Calculated properties

Calculations on (NH₄)₂OsBr₆ (#139) with r2SCAN+rVV10 yield an E_f of -0.50 eV per atom. With r²SCAN, we obtain for Rb₂Pd₃US₆ (#69) a nearest-neighbour Pd–S distance of 2.35 Å, a nearest-neighbour U–S distance of 2.73 Å and a nearest-neighbour Rb–S distance of 3.31 Å. Calculations on MnRh2S4 (Fd-3m) with r²SCAN yield a net magnetization of 0.00 μB/atom. Calculations on Y₂Pt₂Ga (#15) with r²SCAN yield an optical reflectivity R at 450 nm of 43 %, an optical reflectivity R at 550 nm of 52 %, an optical reflectivity R at 633 nm of 59 % and an optical reflectivity R at 650 nm of 59 %. Calculations on La₂AlSiBr₂ (#156) with r2SCAN+rVV10 yield an E_f of -1.45 eV per atom. With r²SCAN, we obtain for Sc6Co2Ag (Immm) a Bader volume averaged over Sc sites of 14.8 Å^3, a Bader volume averaged over Co sites of 26.4 Å^3 and a Bader volume averaged over Ag sites of 35.9 Å^3. With r²SCAN, we obtain for GdRu₂Al₁₀ (#63) a nearest-neighbour Ru–Al distance of 2.56 Å, a nearest-neighbour Al–Al distance of 2.62 Å and a nearest-neighbour Gd–Al distance of 3.14 Å. Calculations on K₂InAsCl₆ (#146) with r2SCAN+rVV10 yield an energy separation between the two highest valence bands of 2.76 eV. Calculations on RbHgPdBr₅ (#15) with r2SCAN+rVV10 yield a per-atom electron population of the occupied Br(4p) states of 5.5 and a Br 4p-band center vs. VBM (occupied states) of -2.08 eV. With r2SCAN+rVV10 shifted to the HSE06 gap, we obtain for NaCaHgSb (#216) an α_direct at λ = 589 nm of 92 per μm and a theoretical maximum power conversion efficiency of a 0.5 μm thick solar cell from direct absorption of 19.2 %. Calculations on La₄B₂N₅ (#12) with r²SCAN yield a per-atom electron population of the occupied La(5d) states of 1.4, a barycentre of the filled part of the La 5d band referenced to the Fermi energy of -3.17 eV, a per-atom electron population of the occupied La(4f) states of 0.2, a barycentre of the filled part of the La 4f band referenced to the Fermi energy of -2.40 eV, a per-atom electron population of the occupied B(2p) states of 1.6 and a barycentre of the filled part of the B 2p band referenced to the Fermi energy of -4.45 eV. Calculations on C₁₃H₉N₃O₅ (#4) with r2SCAN+rVV10 shifted to the HSE06 gap yield a direct absorption onset at α = 1 μm⁻¹ of 3.06 eV, a theoretical absorption onset relative to the band gap of 0.09 eV, a direct absorption onset at α = 10 μm⁻¹ of 3.22 eV, an α_direct at λ = 589 nm of 0.00 per μm and a theoretical maximum power conversion efficiency of a 0.5 μm thick solar cell from direct absorption of 3.7 %. Calculations on MnPd₄PtP (#123) with r²SCAN yield a resistivity × MFP, worst axis of 18.6 ×10⁻¹⁶ Ω m² and a transport spin polarization P_t of 35 %. With r2SCAN+rVV10 shifted to the HSE06 gap, we obtain for C8H8N2OS (P-1) a direct absorption onset at α = 1 μm⁻¹ of 3.76 eV, a theoretical absorption onset relative to the band gap of 0.06 eV, a direct absorption onset at α = 10 μm⁻¹ of 3.98 eV, an α_direct at λ = 589 nm of 0.00 per μm and a theoretical maximum power conversion efficiency of a 0.5 μm thick solar cell from direct absorption of 0.4 %. With r2SCAN+rVV10 shifted to the HSE06 gap, we obtain for CsCuTcBr₆ (#149) a theoretical absorption onset relative to the band gap of 0.00 eV, a direct absorption onset at α = 10 μm⁻¹ of 1.44 eV, an α_direct at λ = 589 nm of 0.00 per μm and a theoretical maximum power conversion efficiency of a 0.5 μm thick solar cell from direct absorption of 21.9 %. Calculations on Na2CrSe3 (C2/m) with r²SCAN yield a Drude plasma energy ħΩ_p of 0.98 eV, a root-mean-square Fermi velocity of 1.68 ×10⁵ m/s, a ρλ of 94.4 ×10⁻¹⁶ Ω m², a lowest Drude plasma frequency of 0.79 eV, a Drude plasma energy (maximum over directions) of 1.11 eV and a ρλ along the most favorable axis of 73.0 ×10⁻¹⁶ Ω m². With r2SCAN shifted to the HSE06 gap + SOC, we obtain for BaYb(CN₂)Cl₂ (#8) a theoretical absorption onset relative to the band gap of 0.09 eV, a direct absorption onset at α = 10 μm⁻¹ of 2.71 eV, an α_direct at λ = 589 nm of 0.00 per μm and a theoretical maximum power conversion efficiency of a 0.5 μm thick solar cell from direct absorption of 13.0 %. Calculations on La₆CAs₂ (#14) with r2SCAN+rVV10 yield a per-atom electron population of the occupied La(5d) states of 2.1, a per-atom electron population of the occupied La(4f) states of 0.2, a barycentre of the filled part of the La 4f band referenced to the Fermi energy of -1.50 eV, a per-atom electron population of the occupied C(2p) states of 3.0, a barycentre of the filled part of the C 2p band referenced to the Fermi energy of -2.02 eV and a per-atom electron population of the occupied As(4s) states of 1.5. Calculations on MgCdTe₂ (#8) with r2SCAN+rVV10 yield an electron effective mass of 0.17 m_e. With r2SCAN+rVV10, we obtain for CsZnScS₃ (#63) an average Bader charge of Cs of 0.82 e, an average Bader charge of Zn of 0.87 e, an average Bader charge of Sc of 1.89 e and an average Bader charge of S of -1.19 e. With r2SCAN+rVV10, we obtain for CsCuO (Cmcm) a theoretical lowest direct bandgap of 1.19 eV. With r²SCAN, we obtain for Fe₃Pt₂ (#139) a Fermi-level DOS including spin-orbit effects of 0.53 per eV per atom and a SOC-corrected cohesive energy of 5.07 eV per atom. With r²SCAN, we obtain for Ca₃PtSn₃ (#12) a theoretical energy band gap of 0.00 eV. Calculations on GeSb₃Se₆ (#146) with r2SCAN+rVV10 yield a Drude plasma energy ħΩ_p of 1.59 eV, a root-mean-square Fermi velocity of 3.08 ×10⁵ m/s, a ρλ of 63.0 ×10⁻¹⁶ Ω m², a lowest Drude plasma frequency of 1.16 eV, a Drude plasma energy (maximum over directions) of 1.76 eV and a ρλ along the most favorable axis of 53.9 ×10⁻¹⁶ Ω m². With r²SCAN, we obtain for Zr4In3Al (P4/mmm) a Bader volume averaged over Zr sites of 18.2 Å^3, a Bader volume averaged over In sites of 25.4 Å^3 and a Bader volume averaged over Al sites of 21.1 Å^3. Calculations on MgAg₅In₂ (#139) with r²SCAN yield a per-atom electron population of the occupied Ag(4d) states of 9.8, a barycentre of the filled part of the Ag 4d band referenced to the Fermi energy of -5.26 eV, a per-atom electron population of the occupied In(5s) states of 1.4, a barycentre of the filled part of the In 5s band referenced to the Fermi energy of -5.97 eV, a per-atom electron population of the occupied In(5p) states of 2.7 and a barycentre of the filled part of the In 5p band referenced to the Fermi energy of -3.28 eV. With r²SCAN, we obtain for ZnTi₃N₂ (#194) (remark: metallic, and in good metals electrons carry most of the heat) an electronic thermal conductivity κ_e at 300 K estimated using the Wiedemann-Franz law of 14 W/m-K, a bulk modulus divided by modulus of rigidity of 1.50, a P-wave velocity V_P of 7.75 km s⁻¹, a transverse sound velocity of 4.60 km s⁻¹, an average sound velocity of 5.09 km s⁻¹, a Debye temperature θ_D of 665 K and a κ_min of 1.8 W/m-K. Calculations on Na3Tl3CrBr8 (C2/m) with r2SCAN+U+rVV10 yield an atomic volume of 31.4 Å³ per atom. Calculations on CsZn₄Sb₃O₁₂ (#146) with r2SCAN shifted to the HSE06 gap yield a direct absorption onset at α = 1 μm⁻¹ of 3.77 eV, a theoretical absorption onset relative to the band gap of 0.24 eV, a direct absorption onset at α = 10 μm⁻¹ of 4.78 eV, an α_direct at λ = 589 nm of 0.00 per μm and a theoretical maximum power conversion efficiency of a 0.5 μm thick solar cell from direct absorption of 0.3 %. Calculations on RaLaCuS3 (Cmcm) with HSE yield a theoretical energy band gap of 2.34 eV. Calculations on CsLaFeZr₆Cl₁₈ (#163) with r2SCAN+rVV10 yield a bulk modulus K of 21 GPa. With r2SCAN+rVV10, we obtain for K₄SrCl₆ (#167) a conduction-band density-of-states effective mass of 0.45 m_e, an electron effective density of states (Nc) at 300 K of 7.6e+18 per cm³, a ΔE to next CB of 1.14 eV, a hole mass of 12 m_e, a hole density-of-states effective mass of 19 m_e and a VB effective density of states at 300 K of 2.1e+21 per cm³.